Computed values

Task: estimate the HSE06 result for an atomically thin sheet of scandium chloride.
Answer: E_vac − E_CBM 3.66 eV

Task: estimate the HSE06@PBE result for an atomically thin sheet of SnSSe (P21/m) (1 monolayer).
Answer: E_vac − E_CBM 4.96 eV

Task: estimate the HSE06 result for B3NP2(100) (Imm2) (t_film = 6.0 Å).
Answer: E_vac − E_CBM 4.25 eV

Q: What does HSE06 give for ordered Sn0.5Si0.5O2(010) (Cmmm) (t_film = 6.4 Å)?
A: The E_vac − E_CBM is 5.48 eV.

Task: estimate the PBEsol result for AgGaSSe(010) (Cc) (t_film = 12.3 Å).
Answer: E_vac − E_CBM 4.42 eV

Task: estimate the PBEsol result for PbCdSeTe(11-20) (R3m) (t_film = 6.4 Å).
Answer: E_vac − E_CBM 3.24 eV

Task: estimate the r²SCAN+D3(BJ) result for an atomically thin sheet of Sn2PtSSe5 (Cm) (1 monolayer) (remark: doubtful).
Answer: E_vac − E_CBM 4.57 eV

Task: estimate the PBE result for an atomically thin sheet of 1T-PtSSe (thickness of 2 layers) (remark: doubtful).
Answer: E_vac − E_CBM 4.25 eV